We ran HSE06 on an In–Be defect pair (In$_{\mathrm{Ga}}$–Be$_{\mathrm{Ga}}$) in beta-Ga$_{2}$O$_{3}$ (charge +1, spin 1, on the Ga site with 4 O at a mean 1.84 Å and the Ga site with 6 O at a mean 2.00 Å, about C1 symmetry, nucleus: Ga with 6 O at 1.91 to 2.11 Å, 4.19 Å from the atom with the most spin) (remark: the sign means little, as η is near 1) and found that its quadrupole coupling eQVzz/h of ⁶⁹Ga is 15.8 MHz and its field-gradient asymmetry η is 0.90.
We ran HSE06 on a Cd–Cd defect pair (Cd$_{\mathrm{Ga}}$–Cd$_{\mathrm{Ga}}$) in wurtzite GaN (charge +1, spin 3/2, about C1 symmetry, nucleus: Ga with 4 N at 1.94 to 1.95 Å, 3.85 Å from the atom with the most spin, mean of 2 alike) and found that its quadrupole coupling eQVzz/h of ⁶⁹Ga is 9.02 MHz, its field-gradient asymmetry η is 0.50, its net spin on the atom (in its Voronoi cell) is -0.002 electrons, its net s spin on the atom (in its PAW sphere) is -0.005 electrons, its net p spin on the atom (in its PAW sphere) is -0.004 electrons and its net d spin on the atom (in its PAW sphere) is 0.009 electrons.